Computed values

formula & space group & method & result \\
\hline
C4H11AuBIN2 & P-1 & r2SCAN+rVV10 & mean Bader charge on nitrogen atoms -1.46 e; mean Bader charge on hydrogen atoms -0.06 e; mean Bader charge on gold atoms 0.16 e; mean Bader charge on boron atoms 2.05 e; mean Bader charge on carbon atoms 0.43 e; mean Bader charge on iodine atoms -0.33 e \\
ScZrFe2Ge2C & Cm & DFT (r2SCAN) & modulus of elasticity in shear 79.1 GPa; Young's modulus E 199 GPa; Poisson's ratio 0.26; density 6.52 g/cm3; bulk modulus −V(∂P/∂V) 137 GPa; universal anisotropy index A^U 0.44 \\
K2Na2IO6 & C2/m & r2SCAN shifted to the HSE06 gap & direct optical absorption onset E_onset at 10 μm⁻¹ 1.32 eV; photovoltaic efficiency limit of a 0.5 μm film from direct optical transitions 18.8 % \\
Hf2IrZn & P21/m & DFT (r2SCAN) & mean Bader charge on hafnium atoms 1.59 e; mean Bader charge on iridium atoms -2.42 e; mean Bader charge on zinc atoms -0.75 e \\
FePdGa2 & P4/mmm & DFT (r2SCAN) & unscreened Drude ħω_p 4.23 eV; lowest of the three principal unscreened plasma energies 2.85 eV; energy of the lowest-lying plasmon 18.56 eV; solar absorptivity of the opaque material 46 %; T_vis of a 10 nm film 21 %; bandwidth of hyperbolic dispersion 0.00 eV \\
CaZnIrO5 & C2/c & DFT (r2SCAN) & largest on-site spin moment (sphere-integrated) 1.03 μ_B; ΔE (lowest non-altermagnetic order minus lowest altermagnetic order) -26 meV per magnetic atom \\
SrCoZnGe2 & I-4m2 & DFT (r2SCAN) & Bader volume averaged over Sr sites 18.0 Å^3; Bader volume averaged over Co sites 15.8 Å^3; Bader volume averaged over Zn sites 15.3 Å^3; Bader volume averaged over Ge sites 22.8 Å^3 \\
Y2Co5GaB2 & P4/mbm & DFT (r2SCAN) & Y 4d orbital occupancy per atom 2.4; Y 4d-band center vs. EF (occupied states) -2.81 eV; Co 3d orbital occupancy per atom 7.9; Co 3d-band center vs. EF (occupied states) -1.87 eV; Ga 4s orbital occupancy per atom 1.2; Ga 4s-band center vs. EF (occupied states) -6.81 eV \\
Ta3SeI3Br4 & P3m1 & r2SCAN+rVV10 & VB1–VB2 splitting 0.00 eV \\
MgTiIrIn & F-43m & r2SCAN with spin–orbit coupling & spin-splitting energy ΔE (VB) 0.00 meV; spin-orbit-induced spin splitting in the conduction band 16 meV; SOC-induced spin-splitting parameter α (conduction band) 0.14 eV Å \\
Cs2LiRuH6 & P-3m1 & DFT (r2SCAN) & effective valence band density of states (300 K) 6.2e+20 cm^-3; separation of the two highest valence bands in the VBM spin channel 0.19 eV; energy spacing ΔE between the α- and β-spin valence-band tops 0.43 eV \\
CsAgIn2Br8 & P-3 & r2SCAN+rVV10 & VB1–VB2 splitting 0.00 eV \\